First-principles data

Task: estimate the GGA-PBEsol result for neutral aluminum on the lutetium site in AlLu3O6 (space group #148) (40-atom simulation cell, with respect to the elemental phases).
Answer: formation energy 2.6 eV

Task: estimate the HSE result for a neutral vacancy on the copper sublattice in CuMoTi2 (space group #225) (32-atom simulation cell, with respect to the elemental phases) (remark: doubtful: it includes the strain energy of another functional's geometry).
Answer: formation energy 2.2 eV

Q: What does r²SCAN+rVV10+SOC give for a neutral vacancy on the aluminum sublattice in Al2CuIr (space group #225) (32-atom simulation cell, with respect to the elemental phases) (remark: doubtful)?
A: The formation energy is 2.0 eV.

Q: What does HSE give for neutral antimony on the hafnium site in Ni4ZrHf2Sb4 (space group #121) (33-atom simulation cell, with respect to the elemental phases) (remark: doubtful: it includes the strain energy of another functional's geometry)?
A: The formation energy is 3.5 eV.

Task: estimate the r²SCAN+SOC result for a neutral Pt vacancy (site 1 of 3) in WPt5 (space group Cmmm) (36-atom cell, Pt-rich) (remark: doubtful: it includes the strain energy of another functional's geometry).
Answer: formation energy 0.8 eV

Task: estimate the HSE result for a neutral vacancy on the aluminum sublattice (site 5 of 5) in Al5GaAs5Sb (space group #6) (48-atom simulation cell, with respect to the elemental phases) (remark: doubtful: it includes the strain energy of another functional's geometry).
Answer: formation energy 4.4 eV

Task: estimate the PET-OMat-S (machine-learned potential) result for a neutral vacancy on the bismuth sublattice (5-fold site) in a sheet of Bi2Te3 (bismuth telluride) (Bi-rich limit, 30-atom supercell).
Answer: formation energy 1.5 eV

Task: estimate the r²SCAN result for neutral indium on the scandium site in InSc2YN4 (space group #65) (32-atom simulation cell, with respect to the elemental phases).
Answer: formation energy 4.3 eV